Calculated properties

At the DFT (PBE) level, CuSe2S7 (#5) (treated as non-magnetic) shows a volume of 37 Å³/atom. According to r2SCAN+U, IrVF6 (iridium vanadium fluoride) (#148) has a volume of 12 Å³/atom. According to DFT (r2SCAN), Fe2NiPt2 (C2/m) has a formation energy of -0.2 eV/atom. According to r2SCAN+rVV10, MgGaAlH8 (magnesium gallium aluminum hydride) (#3) has a net magnetic moment of 0.0 μB/atom. According to r2SCAN+U, LiMnGaF7 (lithium manganese gallium fluoride) (#2) has a calculated band gap of 2.0 eV. According to DFT (r2SCAN), NiRhO3 (nickel rhodium oxide) (#148) has a formation energy of -1.0 eV/atom. At the DFT (r2SCAN) level, intermetallic CsMnAu4Ga3 (#1) shows a formation energy of -0.3 eV/atom. At the r2SCAN+rVV10 level, Ba2ScHO3 (I4mm) shows a density of 5.29 g/cm³, an energy above competing phases of 11 meV/atom and a cohesive energy of 5.65 eV/atom. At the DFT (PBE) level, Li2TaC2 (lithium tantalum carbide) (#164) shows a net magnetic moment of 0.0 μB/atom. According to r2SCAN+U, LiZnFeF6 (P-421m) has a largest atomic moment of 4.03 μB, a magnetisation of 0.00 T and a lead of parallel spins over the best other order of -57 meV per magnetic atom. According to r2SCAN+rVV10, intermetallic MnNiBe2 (#123) has a net magnetic moment of 0.0 μB/atom. According to DFT (r2SCAN), CsRbIn2F6 (cesium rubidium indium fluoride) (#82) has a formation energy of -2.7 eV/atom.